SnSi3O8 in Immm, neutral vacant Si site (Va_Si) (6-fold site), 36-atom cell | PBE | average outward movement of the atoms coordinating the defect site 0.170 angstrom | largest atomic shift in the host crystal 0.329 angstrom